Computed values

Within PBEsol + Landauer transport, Zn at the Σ3 (112)[1-10] symmetric tilt grain boundary in fcc Rh (substituting for Rh, 1.41 solute atoms per nm²) (remark: the same calculation in r2SCAN missed its lab check on pure metals' clean boundaries; may not be converged) is found to have a segregation-induced change in GB specific resistance of 0.050 fΩ m², a resistance–area product (RA) of 0.436 fΩ m², an average reflection probability R of 50.0 % and a specific Landauer conductance (per unit area) of 1.147 ×10¹⁵ S/m².
a freestanding (010)-oriented Hf$_{0.5}$Zr$_{0.5}$O$_{2}$ thin film 6 cation layers thick, cut from the ferroelectric orthorhombic Pca2_1 phase (polar axis c, Hf and Zr in alternate planes, 2×1 cell, bare, doped with 1 Si for Hf per 53 Å² cell, dopants in the second cation layer) was studied in r2SCAN on r2SCAN+rVV10 geometries (remark: the same calculation in r2SCAN+rVV10 missed its lab check), where its ΔE$_{seg}$ of Si from the film centre (favourable if < 0) equals -0.913 eV per Si.
a molecule of N$_{2}$ occupying an interstice in an amorphous oxide of In and Ga in the atomic ratio 1:5 was studied in DD-PBE0 (remark: a learned potential made the glass; not checked against measurements; a lower hop is often missed; one hop doesn't show how mobile it is), where its site-to-site standard deviation of the lowest activation energy for a single N$_{2}$ hop (sites beside voids, charge 0) equals 0.78 eV.
Within LAK ΔSCF on r2SCAN geometries, a Ga atom (with a share of the trapped electrons; neighbours O at 1.86, 1.88 and 1.89 Å; nearest metal Zn at 2.45 Å; 1.65 Å from the defect) at an O vacancy (charge 0; the missing O was bonded to 2 In, 1 Ga and 1 Zn; nearest metals Zn at 1.6 Å, Ga at 1.7 Å, In at 2.4 Å, In at 2.6 Å and In at 3.5 Å) in In-Ga-Zn oxide (amorphous, 2:3:1 metal atomic ratio) (remark: not checked against measurements; a learned potential made the glass) is found to have a ΔE$_{B}$(Ga 2p) with respect to the pristine-film Ga average of -0.70 eV.